Calculated properties

Compound & Symmetry & Case & Functional & Remark & Result \\
\hline
Mo & Im-3m & free-standing 3 nm thick (111) film, 33 atomic layers & PBEsol on rescaled r²SCAN geometries & this method missed its lab check on elements' work functions & Φ 4.09 eV \\
rock-salt TiC & Fm-3m & interstitial He, in the lowest form on its migration path & PBEsol & not checked against measurements & defect relaxation volume 5.9 Å3 \\
zinc-blende SiGe & #216 & copper interstitial (Cuᵢ), an ordered alloy, charge 0, spin 1/2, about Td symmetry, nucleus: Si with 4 Ge at 2.40 Å, 9.9 Å from the atom with the most spin, mean of 12 alike & DD-PBE0 on HSE06 geometries & probably depends on the cell's size & integrated spin magnetization in the atom's Voronoi volume 0.006 electrons \\
one Ti atom on a free-standing trigonal-prismatic (1H) WS₂ monolayer missing two adjacent S atoms from its upper face & - & - & HSE06+rVV10 on r²SCAN+rVV10 geometries & not checked against measurements & through-layer migration barrier for an atom landing on the upper face, relative to its landing site 4.08 eV; through-layer migration barrier for an atom landing on the lower face, relative to its landing site 2.07 eV \\
Ru(0001), with a quarter layer of O in hcp hollows (2×2) & - & C atom (in C6H14NSi; bonded to H, N and 2 C; one of 2 alike) of reacted SiH3(NiPr2) (split into C6H14NSi (on O and Ru) and 3 × H (on Ru)), coverage 0.99 per nm² & r²SCAN ΔSCF on r²SCAN+rVV10 geometries & not checked against measurements; other products may be lower & initial-state part of the C 1s shift (relative to C bonded to H, N and 2 C in gaseous SiH3(NiPr2), after adding the adsorbate-free surface's work function) 0.89 eV \\
N dangling bond (backed by two Si) near the interface of SiO2 on Si3N4 (model 2) & - & 5.1 Å into the amorphous Si3N4 from interface 1 & HISS & one site in one model; shallow levels aren't counted & equilibrium trap charge state with E_F at E_v of a-Si₃N₄ 1 e; equilibrium charge state at E_F = E_C in a-Si₃N₄ -1 e \\
polar orthorhombic (Pca21) ZrO2 with Sn on 18.8% of the cation sites & - & stress-free, one quasi-random Zr26Sn6O64 cell, uniform polarization reversal with oxygen crossing the cation planes, through Pbcm & HSE06 on r²SCAN+rVV10 geometries & - & calculated VBM–CBM gap (at the transition state) 4.90 eV \\
Cl-doped Rh Σ5 (310)[001] symmetric tilt grain boundary (fcc) & - & substituting on the most compressed Rh site, one solute atom per 0.91 nm² & r²SCAN & this method missed its lab check & impurity segregation energy with respect to the substitutional position in bulk Rh (negative = attractive) -0.01 eV \\
cleavage of the SiH₃NSiH₂–H bond in gas-phase NSi₂H₆ & - & parent molecule: disilylaminyl radical & ωB97M-V//ωB97X-D3(BJ) & not checked against measurements & ΔE_diss(0 K) 1.72 eV \\
rutile-type TiO₂ & - & (111) film at -1% biaxial strain, space group C2/m & PBEsol & not checked against measurements; its symmetry isn't settled & lowest non-acoustic phonon frequency at the gamma point (24-atom cell, LO-TO splitting omitted) 9 cm-1; frequency of the hardest optical Γ mode in the 24-atom cell with no LO-TO correction 812 cm-1 \\
beta-Si3N4 & P63/m & P on Si's site next to interstitial H, net spin 0 μB at charge +2 and 1 μB at charge +1, in a metastable form at charge +2 & HISS & a lower electronic state was found; it has rearranged away from the named sites; one charge is never the lowest (negative U); the pair isn't bound at some charges; the carrier changes its orbital on the way; one vibration describes it poorly; from an extrapolated curve; such barriers missed their lab check, and real ones can be far lower & classical activation energy for electron capture at charge +2, from the CC diagram 0.00 eV; activation barrier for capture of an electron at charge +2, Marcus model 0.07 eV; Marcus activation energy for hole capture by the defect in charge state +1 0.00 eV \\
non-crystalline In-Zn oxide of metal composition In:Zn = 1:5 & - & Zn atom (bonded to 4 O; 2.40 Å from the defect) at interstitial H (charge -1; as a hydroxyl; nearest metals Zn at 2.4 Å, Zn at 2.4 Å, Zn at 2.6 Å, Zn at 2.8 Å and Zn at 2.9 Å) & r²SCAN & not checked against measurements; a learned potential made the glass; it may ionize in a larger cell; metals trap two of the electrons, and in HSE06 such forms are almost never as stable as charge +1; includes a lasting rearrangement of the glass; without the cell's charged background, about 0.2 eV higher per unit of positive charge; with the core hole its sign may differ & initial-state Zn 1s binding energy relative to the average for zinc in the defect-free film 0.00 eV; ΔE_B(Zn 1s, initial state) with respect to the same site in the defect-free cell 0.13 eV \\
LaGaO₃ perovskite & - & stress-free, space group Pnma & r²SCAN+rVV10 & not checked against measurements & mean bond distance around La 2.592 Å; shortest La–ligand distance 2.406 Å; effective CN of La atoms 8.6; maximum deviation of lanthanum from its ideal crystallographic position 0.11 Å; mean bond distance around Ga 1.977 Å; shortest Ga–ligand distance 1.975 Å \\
face-centered cubic Au & - & vanadium substitutional & RPBE & the same calculation in PBEsol missed its lab check & principal value of the isotropic elastic dipole tensor, P (positive = expansive) -1.7 eV \\
wet-etch step in which aqueous HF₂⁻ breaks the V-O bond of the V₂O₅ cluster model VO(OH)₂-OVO(OH)₂ & - & 3 further explicit waters, etchant at 1 mol/L, a path on which the metal first binds the new group & ωB97M-V/SMD//B3LYP-D4 & this method missed its lab check; the change with temperature is unreliable; the metal has fewer neighbors than in many solids, so may react far more easily than its film; the metal may hold too few waters; ωB97M-V's barriers on metals are below measured ones; forms with a further bridge, which can be much lower, were left out & activation free energy at 80 °C (largest rise from the reactants or any earlier minimum) 55.6 kJ/mol; log10 of the Eyring rate constant per bond (s⁻¹) at 80 °C and 1 M etchant 4.6 \\
Al1 Ni1 & #221 & platinum on a nickel site at an antiphase domain boundary lying on (112), with a shift of 1/2[11-1] & r²SCAN & not checked against measurements & ΔE_seg (site adjacent to the fault plane, nearest position, negative = segregation favored) -0.338 eV \\
polar orthorhombic (Pca21) Hf0.5Zr0.5O2 with Y on 6.25% of the cation sites and compensating vacancies on 1.56% of the O sites & - & clamped to the polar phase's (001) plane at +1% biaxial strain, in its own lowest orientation, one quasi-random Hf15Zr15Y2O63 cell & HSE06 on r²SCAN+rVV10 geometries & not checked against measurements & calculated VBM–CBM gap (counting any defect levels) 4.92 eV \\
In-Ga-Zn oxide (amorphous, 5:1:6 metal atomic ratio) & - & In atom (bonded to 6 O at 2.13 to 2.24 Å), defect-free, quenched sample 2 & r²SCAN with semicore states & such values missed their lab check, which had only other elements; a learned potential made the glass & ¹¹⁵In nuclear quadrupole coupling constant (C_Q) -85 MHz \\
pristine RuAl(110) & - & surface Ru atom (bonded to 6 Al and 4 Ru, and to O of the adsorbate; 0.1 Å above the adsorbate-free surface's top heavy atom; one of 4 alike) beside intact adsorbed RuO4, coverage 1.00 per nm² & RPBE ΔSCF on r²SCAN+rVV10 geometries & its lab check passed, but had no case like this; partly dissociated, with a bond stretched by over 18%; its calibration, in a metal, may not carry over; at best metastable, as a reacted form is lower & Ru 3d5/2 core-level binding energy relative to E_F (calibrated against one experimental peak) 278.96 eV \\
baddeleyite-type HfO₂ & - & mercury incorporated on the hafnium sublattice (Hg_Hf), net spin 1 μB at charge -3 and 0 μB at charge -4, in a metastable form at charge -3 & r²SCAN & one charge is never the lowest (negative U); it has rearranged away from the named sites; the host also self-traps holes; such barriers missed their lab check, and real ones can be far lower & classical barrier to hole trapping by the defect in charge state -4, from configuration-coordinate curves 1.21 eV; Marcus activation energy for hole capture by the defect in charge state -4 0.55 eV \\
non-crystalline In-Ga oxide of metal composition In:Ga = 3:1 & - & O atom (bonded to 3 In and 1 Ga at 1.86 to 2.38 Å), defect-free, quenched sample 3 & LAK on r²SCAN geometries & such values missed their lab check; a learned potential made the glass & ¹⁷O QCC (C_Q) 1.85 MHz \\
Ga₂O₃ (amorphous) & - & O atom (bonded to 3 Ga; 2.92 Å from the defect) at an O vacancy holding one H (charge -1; as H on metal; the missing O was bonded to 3 Ga; nearest metals Ga at 1.3 Å, Ga at 1.6 Å, Ga at 2.6 Å, Ga at 3.5 Å and Ga at 3.5 Å) & r²SCAN & not checked against measurements; a learned potential made the glass; metals trap two of the electrons, and in HSE06 such forms are almost never as stable as charge +1; without the cell's charged background, about 0.2 eV higher per unit of positive charge; with the core hole its sign may differ & initial-state O 1s binding energy relative to the average for oxygen in the defect-free film -0.24 eV; ΔE_B(O 1s, initial state) with respect to the same site in the defect-free cell -0.07 eV \\
Cl5 Mo1 & #2 & - & rev-vdW-DF2 & not checked against measurements; has imaginary modes; open d shells are described poorly without a U & harmonic-phonon reaction free energy for formation from solid Mo and Cl₂ gas (200 °C, 1 bar) -0.672 eV/atom; harmonic-phonon reaction free energy for formation from solid Mo and Cl₂ gas (300 °C, 1 bar) -0.610 eV/atom; harmonic-phonon reaction free energy for formation from solid Mo and Cl₂ gas (400 °C, 1 bar) -0.550 eV/atom \\
Rh5 Y1 & #191 & r2SCAN structure & HSE06 + Boltzmann transport with a constant mean free path & the same calculation in r2SCAN missed its lab check & normal Hall coefficient at 295 K (low field along a, negative for n-type conduction) 0.323 ×10⁻¹⁰ m³/C; weak-field ordinary Hall constant at 295 K for a c-axis field (positive if hole-like) 1.18 ×10⁻¹⁰ m³/C; ordinary ⟨R_H⟩ (295 K, B → 0, orientation average) 0.607 ×10⁻¹⁰ m³/C \\